First-principles data

crystal	space group	system	theory	substitution energy E$_{sub}$ [eV]
BiAgMg	P4/nmm, tetragonal	substitutional Se impurity at the Bi site (Se$_{Bi}$), 1 in 8	SevenNet-l3i5 (machine-learned potential)	-1.31